Computed values

formula  space group  case  functional  remark  result
AgGaTeS  Cc  -  HSE06 + spin-orbit coupling  -  intrinsic Seebeck coefficient at 900 K -638 μV/K
Zn3(BO3)(PO4)  Cm  -  r²SCAN  -  formation enthalpy -2.1 eV/atom
P2Te2O9  Cc  -  r²SCAN  -  mass-specific isochoric heat capacity at 298 K 0.475 J/(g K)
Ba2Cu2S3  C2/m  holes  HSE06 + spin-orbit coupling  -  Seebeck coefficient α for a doping density of 1e+18/cm³ at 900 K 738 μV/K; Seebeck coefficient α for a doping density of 1e+19/cm³ at 900 K 541 μV/K; Seebeck coefficient α for a doping density of 1e+20/cm³ at 900 K 345 μV/K; Seebeck coefficient α for a doping density of 1e+21/cm³ at 900 K 164 μV/K
Ca2MnZrO6  P21/c  -  r2SCAN+U  without LO-TO splitting  highest phonon wavenumber at q = 0 (without LO–TO splitting) 780 cm⁻¹
NaCu2(SeO4)2(OH)2  C2/m, monoclinic  -  r²SCAN  -  average phonon frequency of the Na atoms 126 cm⁻¹; average phonon frequency of the Cu atoms 231 cm⁻¹; average phonon frequency of the H atoms 1679 cm⁻¹; average phonon frequency of the Se atoms 326 cm⁻¹; average phonon frequency of the O atoms 447 cm⁻¹
Ba(O2)3  Pbca, orthorhombic  -  r²SCAN  has imaginary modes; without LO-TO splitting  highest phonon wavenumber at q = 0 (without LO–TO splitting) 1394 cm⁻¹
Y2MgCu2  P4/mbm, tetragonal  -  r²SCAN  -  formation enthalpy -0.2 eV/atom
Y3ONS2  C2/m, monoclinic  -  r²SCAN  -  mass-specific isochoric heat capacity at 298 K 0.412 J/(g K)
GaS  P-6m2  electrons  HSE06 + spin-orbit coupling  -  Seebeck coefficient α for a doping density of 1e+18/cm³ at 600 K -670 μV/K; Seebeck coefficient α for a doping density of 1e+19/cm³ at 600 K -472 μV/K; Seebeck coefficient α for a doping density of 1e+20/cm³ at 600 K -274 μV/K; Seebeck coefficient α for a doping density of 1e+21/cm³ at 600 K -95 μV/K
La2AgP2O  C2/m, monoclinic  at 600 K  r²SCAN  -  median speed of heat-carrying phonons along the highest-κ direction 1.9 km/s; median lifetime of phonons carrying heat along the best-conducting direction 4.5 ps
terlinguaite (Hg2OCl)  -  -  r²SCAN  -  rms vibrational amplitude of mercury along a single axis at T = 0 K 0.038 Å; rms vibrational amplitude of oxygen along a single axis at T = 0 K 0.059 Å; rms vibrational amplitude of chlorine along a single axis at T = 0 K 0.064 Å
Rb2LiGaF6  R-3m  -  r²SCAN  -  formation enthalpy -3.1 eV/atom
Hf5Si3  P6_3/mcm, hexagonal  -  PBEsol + spin-orbit coupling  -  unscreened plasma frequency 2.8 eV; root-mean-square Fermi velocity 0.38 ×10⁶ m/s; logarithmic average phonon frequency ω_log 15 meV; Allen–Dynes root-mean-square phonon frequency ω2 20 meV; λ⟨ω²⟩ 110 meV²; phonon energy at which the cumulative electron-phonon coupling λ(ω) reaches half its total 14 meV
CsSnSe2S  P-1, triclinic  -  r2SCAN+rVV10  without LO-TO splitting  highest phonon wavenumber at q = 0 (without LO–TO splitting) 352 cm⁻¹
Tl4GeS4  Cc, monoclinic  -  HSE06  -  ion-clamped dielectric constant 7.38; n 2.72; birefringence 0.133; sub-gap reflectivity R 0.213; electronic polarizability 39.9 Å³ per formula unit